Calculations on CuSiP2 (space group I-42d) with r²SCAN yield an average DOS within approximately ±0.4 eV of the Fermi level of 0.478 states/eV per atom, an elastic modulus C11 of 106.4 GPa, an elastic modulus C12 of 110.6 GPa, an elastic modulus C13 of 85.98 GPa, an elastic modulus C33 of 140.6 GPa and an elastic modulus C44 of 27.68 GPa. Calculations on MnIr₂Co (space group #119) with mBEEF (remark: doubtful: it includes the strain energy of another functional's geometry) yield a ΔE_f of -0.09 eV atom⁻¹. With r2SCAN+D3(BJ), we obtain for the point defect Fᵢ⁰ in KCdBiCl₆ (space group #149) (27-atom cell, from the pure elements) a defect formation energy of -0.93 eV. Calculations on LuTi2Ir2 (space group Fmmm) with SevenNet-0 (machine-learned potential) (remark: doubtful: it relaxed to a cell whose proportions differ from the given one's by over 8%) yield an elastic modulus C44 of 35.26 GPa, a ν (Hill average) of 0.395, a polycrystalline longitudinal sound velocity of 3.925 km/s, an isotropic aggregate V_S of 1.637 km/s and a θ_D^el of 208.1 K. Calculations on Ca12SnSi3O4 (space group Pm) with GGA-PBEsol (remark: doubtful: the cell and its end members may not have kept one structure) yield a mixing enthalpy with respect to Pnma Ca₃SiO and Pnma Ca₃SnO of 3.629 meV atom⁻¹. Calculations on HfZn₃Ga₃ (space group #166) with HSEsol yield an average DOS within approximately ±0.4 eV of the Fermi level of 0.230 states/eV per atom, a G_VRH of 53.96 GPa, an aggregate Young's modulus Y (VRH) of 134.8 GPa, an elastic modulus C11 of 193.7 GPa, an elastic modulus C12 of 58.67 GPa and an elastic modulus C13 of 35.55 GPa. Calculations on the BeCdSn₂As₄(1 0 0) surface (space group #82) (5.8 Å film) with r2SCAN+rVV10 (remark: doubtful: it includes the strain energy of another functional's geometry) yield a surface formation energy of 0.87 J/m2. With BEEF-vdW, we obtain for a neutral Te-on-Ga antisite (site 4 of 4) in Ga4TeS3 (space group P3m1) (32-atom cell) (remark: doubtful: the moment doesn't fit the electron count, so bands are partly filled on this k-mesh) a calculated E_LUMO − E_HOMO of 0.000 eV. Calculations on an isolated sheet of In₃Ga₃SeTe₅ (space group #8) (1 layer) with r2SCAN+D3(BJ) yield a ΔE_f of -0.39 eV atom⁻¹. Calculations on Mg₁₉Sn₂In₃ (space group #1) (far pair) with GGA-PBEsol (remark: doubtful) yield a pair interaction energy (negative = attractive) of -0.103 eV. Calculations on SrNiSn₃ (space group #107) with GGA-PBEsol yield an average DOS within approximately ±0.4 eV of the Fermi level of 0.348 states/eV per atom. Calculations on a neutral Al vacancy (12-fold site) in TiPtAl5 (space group P4/mmm) (28-atom cell) with r²SCAN yield an average outward breathing displacement of the defect's nearest neighbours of -0.041 angstrom and a largest atomic shift in the host crystal of 0.155 angstrom.